Calculations on Y2TeO6 (P42/mnm) (temperature: 1600) with PET-MAD corrected by r²SCAN, by classical dynamics at 300 K yield an α_L(300 K) from MD with a DFT-corrected MLIP of 1.1 ppm/K.